Simulation summary

r²SCAN run on monoclinic As3Ge2Mg2P (C2) finished: electronic permittivity = 9.58, lowest optical vibration at Γ = 83 cm⁻¹, highest vibration at Γ, with the longitudinal shift = 381 cm⁻¹, largest principal static permittivity = 12.12
HSE06 run on monoclinic La2LiO6Sb (P21/c) finished: electronic permittivity = 3.89, lowest optical vibration at Γ = 71 cm⁻¹, highest vibration at Γ, with the longitudinal shift = 679 cm⁻¹
r²SCAN run on Mg3BN3 (P63/mmc) finished: electronic permittivity = 3.84, lowest optical vibration at Γ = 53 cm⁻¹, highest vibration at Γ, with the longitudinal shift = 1848 cm⁻¹, lowest polar vibration = 187 cm⁻¹, static birefringence = 1.17
HSE06, on the structure from r2SCAN+U run on orthorhombic NaO4V2 (Pmmn) finished: electronic permittivity = 4.85
HSE06, on the structure from r2SCAN+U run on monoclinic Cu3O4Ti (P2/m) finished: electronic permittivity = 5.86
r²SCAN run on cubic InNaSe2 (Fd-3m) finished: electronic permittivity = 6.66
HSE06, on the structure from r2SCAN+U run on double perovskite Ba2MnMoO6 (Fm-3m) finished: electronic permittivity = 4.71
HSE06 run on tetragonal AlCu2GaS4 (I-4) finished: electronic permittivity = 5.81, lowest optical vibration at Γ = 80 cm⁻¹, highest vibration at Γ, with the longitudinal shift = 474 cm⁻¹
r2SCAN0 run on Sr3Sc4O9 (R3) finished: electronic permittivity = 3.59, lowest optical vibration at Γ = 45 cm⁻¹, highest vibration at Γ, with the longitudinal shift = 759 cm⁻¹
r²SCAN run on orthorhombic La2O5Zr (Pnma) finished: electronic permittivity = 4.97, lowest optical vibration at Γ = 48 cm⁻¹, highest vibration at Γ, with the longitudinal shift = 613 cm⁻¹
r²SCAN run on orthorhombic Al5BO9 (Cmc21) finished: electronic permittivity = 2.58, lowest optical vibration at Γ = 122 cm⁻¹, highest vibration at Γ, with the longitudinal shift = 1440 cm⁻¹